First-principles data

Formula & Symmetry & System & Functional & Remark & Result \\
\hline
TiAlN2 & I41/amd & Cl trapped at a vacancy of Al & r²SCAN+rVV10 on rescaled r²SCAN geometries & not checked against measurements; the small cell strains the interstitial, raising its energy; the lone vacancy reconstructs, with one Ti atom moved from its own site to a site of Al & log₁₀ c$_{v}$ for 50% Cl trapping at 100 °C (c$_{v}$ in vacancies per host atom) -23.2; log₁₀ c$_{v}$ for 50% Cl trapping at 400 °C (c$_{v}$ in vacancies per host atom) -12.7; log₁₀ c$_{v}$ for 50% Cl trapping at 800 °C (c$_{v}$ in vacancies per host atom) -7.8 \\
gallium mononitride & - & Al-N pair (Al$_{\mathrm{Ga}}$–N$_{\mathrm{i}}$), charge +1, Cs symmetry, local vibrational mode: the 2nd highest of 6, mainly a stretch of N-Al & r2SCAN & may lie within the host's longitudinal optical band & fractional contribution to the kinetic energy of the mode from one nitrogen atom located 1.85 Å from the defect aluminum 0.34; mode kinetic energy fraction on the defect Al 0.23; mode kinetic energy fraction on N at 1.86 Å from the defect Al atom (higher value of 2 such neighbors) 0.11; mode kinetic energy fraction on N at 1.86 Å from the defect Al atom (lower value of 2 such neighbors) 0.09; tilt of the defect Al atom's oscillation direction away from the c-axis 90 degrees \\
reaction Co(tmeda)Cl2(g) + chd(g) → Co(s) + tmeda(g) + C6H6(g) + 2 HCl(g) & - & chd: 1,3-cyclohexadiene, tmeda: tetramethylethylenediamine & ωB97M-V with measured sublimation enthalpies & this method missed its lab check & reaction enthalpy at 298 K 1.07 eV \\
uncoated RuO$_{2}$(110) substrate & - & ordered monolayer of the thiol C6H6S (R-SH → RS* + H*, R = phenyl, H* on a surface anion), 2.55 × 10¹⁴ molecules/cm², 1 per cell & rev-vdW-DF2 & not checked against measurements; r2SCAN+rVV10's magnetism here may be an artefact & substrate work function before coating 5.68 eV \\
trigonal Pt$_{2}$Al$_{3}$ & No. 164 & free-standing wire, 0.98 nm across and running along [2$\bar{1}$$\bar{1}$0],, periodic Al$_{12}$Pt$_{8}$ cell of 20 atoms, current parallel to the wire, at 300 K & r2SCAN & not checked against measurements; partly reconstructed from the ideal cut & ballistic conductance at E − E$_{F}$ = -0.2 eV 6.35 G₀; ballistic conductance at E − E$_{F}$ = -0.1 eV 8.55 G₀; ballistic conductance at E − E$_{F}$ = +0.1 eV 5.78 G₀; ballistic conductance at E − E$_{F}$ = +0.2 eV 5.79 G₀ \\
aqueous-phase scission of the silicon–germanium bond in Si(OH)$_{2}$F-GeH$_{3}$ (a molecular model for SiGe) by HF & - & microsolvated by 3 extra waters, 1 mol/L etchant, associative route & r²SCAN-D4/SMD//B3LYP-D4 & this method missed its lab check & ΔG$_{RC}$ relative to isolated reactants (T = 25 °C) 10.6 kJ mol⁻¹; first transition-state Gibbs energy referenced to infinitely separated reactants (silicon–fluorine bond formation and 2 hydrogen transfers, 25 °C) 31.2 kJ mol⁻¹; relative free energy ΔG of the adduct IM1 at 25 °C (separated reactants taken as zero) 18.4 kJ mol⁻¹; Gibbs energy at 25 °C of the second transition state, where the silicon–germanium bond breaks, referenced to infinitely separated reactants 56.2 kJ mol⁻¹; G$_{rel}$ of intermediate 2 after bond scission and attachment of a new group to the center (25 °C, reference: separated reactants) 31.4 kJ mol⁻¹; G(product complex) − G(separated reactants) at 25 °C -96.5 kJ mol⁻¹ \\
Ta-site Zr in amorphous Ta$_{50}$N$_{32}$O$_{18}$ & - & mean of the per-site values & PBEsol on r²SCAN geometries & not checked against measurements; a learned potential made the glass & formation energy of the substitutional atom, bulk Zr and Ta references -0.69 eV \\
β-Si3N4(0001) with 6.0 NH2 and 6.0 NH per nm² & - & band of the bend of NH bonded to two Si (the highest in wavenumber of 3 such; one mode per cell) at the reacting site after the step N-H* + HfBr4 → N-HfBr3* + HBr, 1.5 nm² cell & rev-vdW-DF2 & not checked against measurements; the product may have lower forms & surface-normal component of the infrared intensity per cell 0.0 km/mol \\